First-principles data

When an In atom (bonded to 5 O; to 6 O without the defect; 2.24 Å from the defect) at an O vacancy (charge 0; the missing O was bonded to 3 In and 1 Ga; nearest metals In at 1.8 Å, In at 2.0 Å, In at 2.2 Å, Ga at 2.4 Å and Ga at 3.3 Å) in amorphous InGaZnO4 is calculated with LAK on r2SCAN geometries (remark: such values missed their lab check, which had only other elements; a learned potential made the glass), the QCC C_Q for In-115 is 103 MHz.